{"formula": "ScPtAl", "sg": "Pnma", "xc": "r²SCAN", "mean on site force constant (Sc) [N/m]": 103, "mean on site force constant (Pt) [N/m]": 138, "mean on site force constant (Al) [N/m]": 131}
{"formula": "BeZnGe₂As₄", "sg": "I4̄", "xc": "r²SCAN", "elastic constant (C11) [GPa]": 121, "elastic constant (C12) [GPa]": 49.4, "elastic constant (C13) [GPa]": 49.3, "elastic constant (C33) [GPa]": 123, "elastic constant (C44) [GPa]": 63.3, "elastic constant (C66) [GPa]": 62.9}
{"formula": "ZnCrRhO₄", "sg": "Imma", "case": "calculated at 600 K", "xc": "r2SCAN+U", "frequency below which heat is carried in 100 nm grains (50%) [cm-1]": 103, "frequency below which heat is carried in 100 nm grains (90%) [cm-1]": 253}
{"formula": "knorringite (Mg₃Cr₂Si₃O₁₂)", "xc": "HSE", "electronic permittivity": 3.32, "refractive index": 1.82, "birefringence": 0.000, "reflectance below the gap": 0.085, "electronic polarisability [Å³ per formula unit]": 20.4}